- ZrYAs2 (space group P63/mmc, hexagonal): r²SCAN volume per atom 23 Å³/atom
- Ni2LaAs2 (space group Imm2, orthorhombic), (701) face, no spin: r²SCAN surface energy 1.0 J m⁻²
- Ga2O3 (space group Pnma): r²SCAN shear modulus G 81 GPa, elastic modulus (E) 212 GPa; vs experiment: Ga2O3 (β, C2/m): shear modulus 88 GPa (Voigt average from measured single-crystal stiffnesses), Young's modulus 228 GPa (single crystal)
- CoNi8Ge7Te8O48 (space group P312, trigonal): r²SCAN+U volume per atom 11 Å³/atom
- Sc10Cu4Tl5S20 (space group Cmcm, orthorhombic): r²SCAN+rVV10 volume per atom 20 Å³/atom
- Ge2Te2Se (space group Cmc21, orthorhombic): r²SCAN+rVV10 heat of formation -0.1 eV per atom
- MgCuTeSe3O10 (space group P1, triclinic): r²SCAN+rVV10 calculated energy gap 1.6 eV
- V5O12 (space group P21/c, monoclinic): r²SCAN+U crystallographic density Dx 2.97 g cm⁻³, decomposition energy ΔEd (compound minus competing phases) 28 meV atom⁻¹